DFT results

DD-RSH-CAM predicts that the tantalum interstitial in h-BN (P63/mmc, hexagonal) has a minimum Ta–N interatomic distance in charge state +3 of 2.28 angstrom, a minimum Ta–N interatomic distance in charge state +2 of 2.31 angstrom, a minimum Ta–N interatomic distance in charge state +1 of 2.30 angstrom, a minimum Ta–B interatomic distance in charge state 0 of 2.31 angstrom and a minimum Ta–B interatomic distance in charge state -1 of 2.31 angstrom. r2SCAN predicts that a tantalum dopant on an aluminum site in Al7BN8 (Cm, monoclinic) (ordered alloy, Wyckoff position 4b, coordinated by 4 N at an average distance of 1.90 Å) has a minimum Ta–N interatomic distance in charge state -1 of 2.01 angstrom, a distance of the Ta atom from the lattice site, charge -1 of 0.28 angstrom, a minimum Ta–N interatomic distance in charge state -3 of 2.04 angstrom and a distance of the Ta atom from the lattice site, charge -3 of 0.30 angstrom. HSE06 predicts that a tantalum dopant on an aluminum site in AlN has a minimum Ta–N interatomic distance in charge state -1 of 2.06 angstrom and a distance of the Ta atom from the lattice site, charge -1 of 0.26 angstrom. DD-RSH-CAM predicts that a tantalum dopant on a scandium site in ordered Sc0.125Al0.875N (Cm, monoclinic) (alloy with an ordered atomic arrangement) has a minimum Ta–N interatomic distance in charge state -1 of 1.93 angstrom and a distance of the Ta atom from the lattice site, charge -1 of 0.30 angstrom. HSE06 predicts that a tantalum dopant on a gallium site in GaN has a minimum Ta–N interatomic distance in charge state +2 of 1.94 angstrom, a distance of the Ta atom from the lattice site, charge +2 of 0.04 angstrom, a minimum Ta–N interatomic distance in charge state +1 of 1.97 angstrom and a distance of the Ta atom from the lattice site, charge +1 of 0.11 angstrom. DD-RSH-CAM gives the tantalum interstitial in alpha-Si3N4 a minimum Ta–N interatomic distance in charge state -3 of 2.12 angstrom and a minimum Ta–N interatomic distance in charge state -5 of 2.22 angstrom. DD-RSH-CAM predicts that a tantalum dopant on an aluminum site in ordered In0.125Al0.875N (Cm, monoclinic) (ordered alloy, Wyckoff position 4b, coordinated by 4 N at an average distance of 1.90 Å) has a minimum Ta–N interatomic distance in charge state +2 of 1.93 angstrom, a distance of the Ta atom from the lattice site, charge +2 of 0.05 angstrom, a minimum Ta–N interatomic distance in charge state +1 of 1.96 angstrom, a distance of the Ta atom from the lattice site, charge +1 of 0.18 angstrom, a minimum Ta–N interatomic distance in charge state 0 of 2.05 angstrom and a distance of the Ta atom from the lattice site, charge 0 of 0.24 angstrom. DD-RSH-CAM predicts that a tantalum dopant on a gallium site in ordered Ga0.125Al0.875N (Cm, monoclinic) (alloy with an ordered atomic arrangement) has a minimum Ta–N interatomic distance in charge state +2 of 1.93 angstrom, a distance of the Ta atom from the lattice site, charge +2 of 0.05 angstrom, a minimum Ta–N interatomic distance in charge state +1 of 1.96 angstrom, a distance of the Ta atom from the lattice site, charge +1 of 0.16 angstrom, a minimum Ta–N interatomic distance in charge state 0 of 2.04 angstrom and a distance of the Ta atom from the lattice site, charge 0 of 0.28 angstrom.